Co5MoTaW (space group Amm2, orthorhombic); PBEsol; longitudinal acoustic velocity (polycrystalline average) 5.690 km/s; shear sound speed (polycrystalline) 2.888 km/s; Debye temperature from elastic constants 418.9 K
H6LaNaRu (space group F-43m, cubic); SevenNet-0 (machine-learned potential); longitudinal acoustic velocity (polycrystalline average) 3.926 km/s; shear sound speed (polycrystalline) 1.998 km/s; Debye temperature from elastic constants 301.7 K